Computed values

Within optB88-vdW, FHMg4N2 [Imma, #74] (remark: doubtful: it includes the strain energy of another functional's geometry) is found to have an energy of mixing from Mg2NF and Mg2NH in the Fd-3m structure of 3.743 meV/atom.